r²SCAN+rVV10 predicts that Sr2Sb2O2S3 [C2/m] has a heat of formation of -1.74 eV atom⁻¹.